First-principles data

We ran self-consistent phonons (a learned potential corrected by r2SCAN, on DFT's structure as the potential relaxed it when warm) on NiHoSb [F-43m] and found that its vibrational free energy at 600 K from SCPH with an r2SCAN-corrected potential is -176.2 meV per atom, its SCPH volume V at T = 600 K with an interatomic potential corrected to the r2SCAN level is 21.13 Å³ per atom, its SCPH anharmonicity parameter σ at T = 600 K with an interatomic potential corrected to the r2SCAN level is 0.24 and its anharmonicity measure σ^A at 600 K without zero-point motion (SCPH, r2SCAN-corrected potential) is 0.24.